First-principles data

| compound | system | functional | remark | result |
|---|---|---|---|---|
| hydroxylated α-cristobalite SiO2(101) with 4.9 single silanols per nm² | reaction O-Co(C5H5)* + iPrOH → O-Co(OiPr)* + CpH (co-reactant's ligand exchange; following O-H* + CoCp2 → O-Co(C5H5)* + CpH; the grafted Co is bonded to one O and one OH of the surface), 1.63 nm² simulation cell | RPBE//r2SCAN+rVV10 | r2SCAN+rVV10 missed its lab check on barriers; a second program differs on some of this step's energies; the reference surface isn't in its lowest form; the reference surface relaxed to a lower form | activation barrier (from the adsorbed state) 1.43 eV; transition-state energy (relative to the separated reactants) 1.07 eV; reverse barrier (from an intermediate) 0.85 eV; overall barrier (largest rise from any state to a later one, desorption included) 1.43 eV |
| clean Ge(111)-2x2, adatom model | reaction NH3(g) → NH2* + H* (dissociative adsorption; NH2 goes to the Ge adatom and H to the Ge rest atom) at an adatom and the nearest rest atom (bare Ge and bare Ge), 1.66 nm² simulation cell | RPBE//r2SCAN+rVV10 | r2SCAN+rVV10 missed its lab check on barriers | activation barrier (from the adsorbed state) 1.02 eV; transition-state energy (relative to the separated reactants) 0.90 eV; reverse barrier 0.88 eV |
| H-covered Si(111) | reaction CH3(g) + H* → CH4(g) (abstraction by a radical) at a surface Si atom, 1.15 nm² cell | HSE06-D3(BJ)//r2SCAN+rVV10 with a CCSD(T) cluster correction | r2SCAN+rVV10 missed its lab check on barriers | activation barrier (from the adsorbed state) 0.16 eV; transition-state energy (relative to the separated reactants) 0.06 eV; reverse barrier (from the adsorbed products) 1.40 eV; overall barrier (largest rise from any state to a later one, desorption included) 0.16 eV |
| β-phase Si3N4 (0001) surface functionalized with fluorine at 6.0 atoms/nm² and NH at 6.0 groups/nm² | etch step (*N)SiF3 + HF(g) + NH3(g) → *NH + NH3(g) + SiF4(g) (HF breaking the last Si-N back bond, with NH3 as the proton's relay; once the site has reacted with 2 HF), lateral cell size: 1.50 nm² | r2SCAN+rVV10 | this method missed its lab check on barriers | activation barrier (from an intermediate) 1.06 eV; transition-state energy (relative to the separated reactants) -0.31 eV; reverse barrier (from the adsorbed products) 1.27 eV; overall barrier (largest rise from any state to a later one, desorption included) 1.06 eV |